- GaN, S–Ca complex ($\mathrm{S_{N}}$–$\mathrm{Ca_{Ga}}$), charge +1, spin 1/2, about Cs symmetry, nucleus: Ga with 4 N at 1.90 to 2.02 Å, 2.02 Å from the atom with the most spin: DFT-HSE06 (remark: the isotropic part lacks core polarization) isotropic ⁶⁹Ga hyperfine coupling a -64.0 MHz, axial ⁶⁹Ga hyperfine coupling b (A∥ = a + 2b) -2.16 MHz